Calculated properties

We ran r2SCAN meta-GGA on orthorhombic BaCaGe4 (space group Immm) and found that its barium electric field gradient (Vzz) is 5.45 ×10²¹ V/m², its asymmetry parameter η of the Ba EFG tensor is 0.07, its absolute value of eQV_zz/h at the barium nucleus is 31.1 MHz, its highest nuclear quadrupole resonance frequency of barium is 15.6 MHz, its calcium electric field gradient (Vzz) is -1.69 ×10²¹ V/m² and its asymmetry parameter η of the Ca EFG tensor is 0.85.
When monoclinic YP3O9 (space group P2_1/m) is calculated with r2SCAN meta-GGA, the average volume of yttrium atoms by Bader partitioning is 12.7 Å³, the average volume of phosphorus atoms by Bader partitioning is 2.9 Å³ and the average volume of oxygen atoms by Bader partitioning is 17.7 Å³.
When monoclinic Sc6CAs2 (space group P2_1/c) is calculated with r2SCAN meta-GGA, the Sc-3d N(EF) per eV per Sc atom is 0.73, the C-2p N(EF) per eV per C atom is 0.078, the As-4s N(EF) per eV per As atom is 0.006 and the As-4p N(EF) per eV per As atom is 0.049.
When tetragonal PdCrTiO6 (space group P4_2nm) is calculated with r2SCAN meta-GGA, the absolute value of eQV_zz/h at the titanium nucleus is 11.7 MHz and the highest nuclear quadrupole resonance frequency of titanium is 2.45 MHz.
When triclinic C20H20N2O8 (space group P-1) is calculated with r2SCAN+rVV10, the formation energy relative to the convex hull is 203 meV per atom, the E_coh is 5.02 eV/atom and the density is 1.52 g/cc.
When cubic PuGe3 (space group Pm-3m) is calculated with r2SCAN meta-GGA, the plasma frequency is 4.05 eV, the √⟨v_F²⟩ is 3.73 ×10⁵ m/s and the ρ·λ is 13.4 ×10⁻¹⁶ Ω m².
We ran r2SCAN meta-GGA on orthorhombic PuBrF2 (space group Cmcm) and found that its conduction-band effective mass is 17.00 m₀.
When orthorhombic CsTlCuF6 (space group Imma) is calculated with r2SCAN meta-GGA, the net magnetic moment μ is 0.00 μ_B/atom.
When monoclinic C6H16AuBF4N4 (space group C2/c) is calculated with r2SCAN+rVV10, the dNN(N–H) is 1.01 Å, the dNN(H–C) is 1.09 Å, the dNN(N–C) is 1.33 Å, the dNN(B–F) is 1.40 Å and the dNN(Au–C) is 2.04 Å.
We ran r2SCAN meta-GGA on monoclinic Ag5BiSe5 (space group C2/m) and found that its second-order elastic constant C46 is 1.1 GPa.
When rhombohedral Mn3PtO8 (space group R-3m) is calculated with r2SCAN+U+rVV10, the average volume of manganese atoms by Bader partitioning is 6.9 Å³, the average volume of platinum atoms by Bader partitioning is 12.6 Å³ and the average volume of oxygen atoms by Bader partitioning is 12.1 Å³.
When orthorhombic Pb3O4 (space group Pbam) is calculated with r2SCAN meta-GGA, the mean net atomic charge of Pb from Bader analysis is 1.56 e and the mean net atomic charge of O from Bader analysis is -1.17 e.
When rhombohedral Mn4Co8Ga3As (space group R-3m) is calculated with r2SCAN meta-GGA, the incompressibility is 198 GPa.
We ran r2SCAN+rVV10 on rhombohedral KAg2ScCl6 (space group R3) and found that its enthalpy of formation is -1.72 eV/atom.
When tetragonal Y2MgSn2 (space group P4/mbm) is calculated with r2SCAN meta-GGA, the Y 4d orbital occupancy per atom is 2.2, the occupied Y 4d band center relative to the Fermi level is -1.89 eV, the Sn 5s orbital occupancy per atom is 1.4, the occupied Sn 5s band center relative to the Fermi level is -7.86 eV, the Sn 5p orbital occupancy per atom is 3.3 and the occupied Sn 5p band center relative to the Fermi level is -2.58 eV.
We ran r2SCAN meta-GGA on monoclinic Ca4PtAu (space group C2/c) and found that its density of states at the Fermi energy including spin-orbit interaction is 0.57 per eV per atom.